{"formula": "unpassivated a-HfO2 slab without adsorbates", "case": "reaction Hf(NMe2)4 → Hf(NMe2)3* + NMe2* (Hf(NMe2)4 = tetrakis(dimethylamido)hafnium) at a full inhibitor layer of aniline (bound by aniline → C6H6N* + H*; 1.7 per nm²), less one molecule per cell,, 1.19 nm² surface unit cell", "xc": "rev-vdW-DF2//r²SCAN+rVV10", "remark": "not checked against measurements; from a constrained structure, not a true saddle; one patch of a glass that a learned potential made; the constraint may raise the top; the reference layer relaxed to a lower form", "apparent activation energy relative to the separated reactants [eV]": -1.71, "ΔE‡ (from the adsorbed state) [eV]": 0.86, "ΔETS = ETS(with inhibitor) − ETS(without inhibitor), best site on each surface [eV]": 1.22}